gaseous SiMe3(dmp) (name: (3-dimethylaminopropyl)trimethylsilane) was studied in r2SCAN-D4//ωB97X-D3(BJ) (remark: not checked against measurements), where its vertical ionization potential equals 7.83 eV and its IP_ad (cation rearranges during geometry optimization) equals 7.09 eV.
gaseous Zn(GeH3)Cl (name: chloro(germyl)zinc) was studied in ωB97M-V//ωB97X-D3(BJ) (remark: not checked against measurements), where its vertical ionization potential equals 10.40 eV, its AIE equals 9.74 eV, its adiabatic EA equals 0.69 eV and its vertical photodetachment energy of the anion equals 1.69 eV.
Within CCSD(T)//ωB97X-D3(BJ), gaseous SnFCl3 (name: trichlorofluorotin) (remark: not checked against measurements) is found to have a vertical ionization potential of 12.48 eV, an AIE of 11.67 eV, an EA (vertical) of 1.22 eV, an adiabatic EA of 2.40 eV and a vertical photodetachment energy of the anion of 3.55 eV.
gaseous AlMe(tBu) (name: (tert-butyl)(methyl)aluminium) was studied in B2GP-PLYP-D3(BJ)//ωB97X-D3(BJ) (remark: not checked against measurements), where its vertical ionization potential equals 6.69 eV, its EA (vertical) equals 0.65 eV, its adiabatic EA equals 0.96 eV and its vertical photodetachment energy of the anion equals 1.18 eV.
gaseous TeH(NCO) (name: hydrido(isocyanato)tellurium) was studied in PBE0-D3(BJ)//ωB97X-D3(BJ) (remark: not checked against measurements), where its vertical ionization potential equals 8.76 eV, its AIE equals 8.66 eV, its EA (vertical) equals 0.53 eV, its adiabatic EA equals 1.63 eV and its vertical photodetachment energy of the anion equals 2.92 eV.
gaseous BH3(NHMe2) (name: (dimethylamine)trihydridoboron) was studied in CCSD(T)//ωB97X-D3(BJ) (remark: not checked against measurements), where its vertical ionization potential equals 10.46 eV and its AIE equals 8.94 eV.
gaseous GeF (name: fluorogermylidyne radical) was studied in B2GP-PLYP-D3(BJ)//ωB97X-D3(BJ) (remark: not checked against measurements), where its vertical ionization potential equals 7.56 eV, its AIE equals 7.47 eV, its EA (vertical) equals 0.83 eV, its adiabatic EA equals 0.92 eV and its vertical photodetachment energy of the anion equals 1.00 eV.
gaseous Ge(O)Me2 (name: dimethyloxogermanium) was studied in ωB97M-V//ωB97X-D3(BJ) (remark: not checked against measurements), where its vertical ionization potential equals 9.10 eV, its AIE equals 8.75 eV, its adiabatic EA equals 0.66 eV and its vertical photodetachment energy of the anion equals 1.61 eV.
Within PBE0-D3(BJ)//ωB97X-D3(BJ), gaseous MoO2(acac)2 (name: bis(acetylacetonato)dioxomolybdenum) (remark: not checked against measurements) is found to have a vertical ionization potential of 8.55 eV, an AIE of 8.06 eV, an EA (vertical) of 0.78 eV, an adiabatic EA of 1.24 eV and a vertical photodetachment energy of the anion of 1.82 eV.
Within r2SCAN-D4//ωB97X-D3(BJ), gaseous BH3(CO) (name: carbonyltrihydridoboron) (remark: not checked against measurements) is found to have a vertical ionization potential of 12.09 eV, an IP_ad (cation rearranges during geometry optimization) of 10.43 eV, an adiabatic EA of 0.17 eV and a vertical photodetachment energy of the anion of 1.35 eV.
gaseous Pt(CO)2(PH3) (name: dicarbonyl(phosphine)platinum) was studied in B2GP-PLYP-D3(BJ)//ωB97X-D3(BJ) (remark: not checked against measurements), where its vertical ionization potential equals 8.57 eV, its AIE equals 7.80 eV, its EA (vertical) equals 0.54 eV, its adiabatic EA equals 0.76 eV and its vertical photodetachment energy of the anion equals 0.84 eV.
gaseous Si(SiH3)3 (name: tris(silyl)silicon) was studied in B2GP-PLYP-D3(BJ)//ωB97X-D3(BJ) (remark: not checked against measurements), where its vertical ionization potential equals 7.75 eV, its EA (vertical) equals 1.60 eV, its adiabatic EA equals 2.36 eV and its vertical photodetachment energy of the anion equals 3.25 eV.
gaseous ZrCl4(PH3) (name: tetrachloro(phosphine)zirconium) was studied in ωB97M-V//ωB97X-D3(BJ) (remark: not checked against measurements), where its vertical ionization potential equals 10.53 eV, its AIE equals 9.69 eV, its EA (vertical) equals 1.12 eV, its adiabatic EA equals 1.61 eV and its vertical photodetachment energy of the anion equals 2.02 eV.
gaseous Ta(OMe)2 (name: dimethoxotantalum) was studied in B2GP-PLYP-D3(BJ)//ωB97X-D3(BJ) (remark: not checked against measurements; a ground state's spin is unsure), where its vertical ionization potential equals 6.73 eV and its AIE equals 6.56 eV.
Within CCSD(T)//ωB97X-D3(BJ), gaseous SF3Cl (name: chlorotrifluorosulfur) (remark: not checked against measurements) is found to have a vertical ionization potential of 12.24 eV, an ionization energy (adiabatic, cation in loosely held pieces) of 10.31 eV, an EA (vertical) of 0.43 eV and a vertical photodetachment energy of the anion of 4.27 eV.
gaseous Ta(NMe2) (name: (dimethylamido)tantalum) was studied in CCSD(T)//ωB97X-D3(BJ) (remark: not checked against measurements; not a one-electron transition, so may not be a spectrum's first strong band), where its vertical ionization potential equals 6.69 eV.
Within r2SCAN-D4//ωB97X-D3(BJ), gaseous SnMe3(CF3) (name: trimethyl(trifluoromethyl)tin) (remark: not checked against measurements) is found to have a vertical ionization potential of 9.69 eV and an AIE of 8.76 eV.
Within B2GP-PLYP-D3(BJ)//ωB97X-D3(BJ), gaseous InH(OMe) (name: hydrido(methoxo)indium) (remark: not checked against measurements) is found to have a vertical ionization potential of 7.89 eV, an AIE of 6.95 eV, an EA (vertical) of 1.33 eV, an adiabatic EA of 1.80 eV and a vertical photodetachment energy of the anion of 2.11 eV.
gaseous BH2F (name: fluoroborane) was studied in B2GP-PLYP-D3(BJ)//ωB97X-D3(BJ), where its vertical ionization potential equals 12.62 eV and its AIE equals 11.84 eV.
gaseous ZnEt(NEt2) (name: (diethylamido)(ethyl)zinc) was studied in r2SCAN-D4//ωB97X-D3(BJ) (remark: not checked against measurements), where its vertical ionization potential equals 7.13 eV and its AIE equals 6.93 eV.
gaseous Zr(NH2)2(NMe2)2 (name: diamidobis(dimethylamido)zirconium) was studied in r2SCAN-D4//ωB97X-D3(BJ) (remark: not checked against measurements), where its vertical ionization potential equals 7.17 eV and its AIE equals 6.63 eV.
gaseous TiCpMe2 (name: (cyclopentadienyl)dimethyltitanium) was studied in r2SCAN-D4//ωB97X-D3(BJ) (remark: not checked against measurements), where its vertical ionization potential equals 6.69 eV, its AIE equals 6.45 eV, its EA (vertical) equals 0.31 eV, its adiabatic EA equals 0.59 eV and its vertical photodetachment energy of the anion equals 0.81 eV.
Within PBE0-D3(BJ)//ωB97X-D3(BJ), gaseous AlCl(NMe3) (name: chloro(trimethylamine)aluminium) (remark: not checked against measurements) is found to have a vertical ionization potential of 7.24 eV and an AIE of 6.75 eV.
gaseous ZnEt2(NH3) (name: amminediethylzinc) was studied in B2GP-PLYP-D3(BJ)//ωB97X-D3(BJ) (remark: not checked against measurements), where its vertical ionization potential equals 7.88 eV and its AIE equals 7.12 eV.